Calculated properties

Within harmonic transition-state theory on RPBE//rev-vdW-DF2, the reaction AlH3(N(CH3)3)* → AlH3* + N(CH3)3* on Mo(110) precovered with 2.3 acac per nm² (1.75 nm² cell, acac: acetylacetonate) (remark: the layer has a lower arrangement that the search missed; only an estimate, as no saddle converged; may be too fast, as any rise to the separated fragments isn't counted) is found to have a base-10 logarithm of the reaction probability per incident gas molecule at 300 °C, if not blocked by the layer of 0.0.
Within harmonic transition-state theory on RPBE//rev-vdW-DF2, the elementary step Ir(hfac)(CO)2* → Ir(CF3C(O)CC(CF3)O)(CO)2* + H* on CH3-precovered Ir(211) (5.5 CH3/nm²) (1.82 nm² cell, hfac: hexafluoroacetylacetonate) (remark: may be too fast, as any rise to the separated fragments isn't counted) is found to have a base-10 logarithm of the reaction probability per incident gas molecule at 300 °C, if not blocked by the layer of -17.4.
Within harmonic transition-state theory on RPBE//rev-vdW-DF2, the reaction SiH(CH3)3* → SiH(CH3)2* + CH3* on Ru(0001) precovered with 3.1 Me-amd per nm² (1.59 nm² cell, Me-amd: N,N'-dimethylacetamidinate) (remark: the barrier may be too high, as the path starts above the reactants' lowest state; the barrier may be too low, as DFT didn't follow the whole path; may be too fast, as any rise to the separated fragments isn't counted) is found to have a base-10 logarithm of the reaction probability per incident gas molecule at 300 °C, if not blocked by the layer of -36.5.